First-principles data

[LAK on r2SCAN geometries] melt-quenched amorphous InGaZnO4 (quench rate 3 K/ps), O atom (bonded to 1 In, 2 Ga and 1 Zn; 2.69 Å from the defect) at an O vacancy holding one H (charge +1; as H on metal; the missing O was bonded to 1 In, 1 Ga and 1 Zn; nearest metals In at 1.7 Å, Ga at 2.1 Å, Zn at 2.2 Å, Zn at 2.8 Å and Ga at 3.0 Å) (remark: such values missed their lab check; a learned potential made the glass): C_Q(¹⁷O) = -4.32 MHz